First-principles data

Task: estimate the HSE06 ΔSCF result for a Si atom (bonded to 1 H at 1.47 Å, 2 O at 1.63 to 1.64 Å and 1 N at 1.72 Å; bonded to the added H; 1.8 Å into the amorphous SiO2 from the interface at the Si face (0001) of 4H-SiC) at an O vacancy with added H (charge -1; 1.6 Å into the amorphous SiO2 from the interface at the Si face (0001) of 4H-SiC) in a stack of nitrided SiO2 on the (0001) and (000-1) faces of 4H-SiC (remark: atoms' shifts narrowly missed their lab check; one small model of the interface; a lower structure may be missing; the frozen core made Si's shifts 12% too large in test molecules).
Answer: Si 2p core-level shift relative to the same atom in the defect-free structure -1.09 eV

Q: What does PBEsol ΔSCF on HSE06 geometries give for a Si atom (bonded to 2 Si at 2.40 to 2.44 Å and 1 Ge at 2.46 Å; 0.0 Å from the defect's centre; 0.2 Å into the Si0.5Ge0.5 from the Si0.5Ge0.5/SiO2 interface at the channel's upper face) at a Si dangling bond (backed by two Si and one Ge) (charge -1; 0.2 Å into the Si0.5Ge0.5 from the Si0.5Ge0.5/SiO2 interface at the channel's upper face) in a stack of HfO2/SiO2 on Si0.5Ge0.5(001) pseudomorphically strained to Si (remark: atoms' shifts narrowly missed their lab check; one small model of the interface; the alloy is an ordered stand-in; the frozen core made Si's shifts 12% too large in test molecules)?
A: The Si 2p XPS peak shift towards higher binding energy from the mean peak position inside defect-free Si0.5Ge0.5 is -1.00 eV, the ΔE_init(Si 2p) relative to the mean binding energy inside defect-free Si0.5Ge0.5 is -1.04 eV and the total Si 2p BE shift minus its initial-state part (ref. mean line inside defect-free Si0.5Ge0.5) is 0.04 eV.